DFT results

r2SCAN predicts that an In atom (bonded to 5 O; 3.41 Å from the defect) at interstitial H (charge -1; as H on metal; nearest metals Zn at 1.7 Å, In at 1.9 Å, In at 3.4 Å, Zn at 3.5 Å and Ga at 3.5 Å) in a-InGaZnO4 at a low density of 4.75 g/cm³ (remark: not checked against measurements; a learned potential made the glass; usually not the lowest form at this charge; includes a lasting rearrangement of the glass; without the cell's charged background, about 0.2 eV higher per unit of positive charge; with the core hole its sign may differ) has an initial-state contribution to the In 1s binding energy shift from the average over In atoms in the defect-free film of -0.35 eV and an In 1s binding energy shift in the initial-state approximation, relative to the same atom without the defect of 0.10 eV.